DFT results

7 F atoms/nm² at the interface between MnP-type NiSi(010) and MnP-type NiSi(010), bottom-to-top order, close-packed directions parallel / PBEsol + Landauer transport (remark: the same calculation in r2SCAN missed its lab check on sharp joins of pure metals; an idealized interface; a lower structure may exist) / ASR (area-specific resistance): 2.13 fΩ m² / average electron reflection coefficient: 54.8 % / Landauer conductance divided by cross-sectional area: 0.2576 ×10¹⁵ S/m²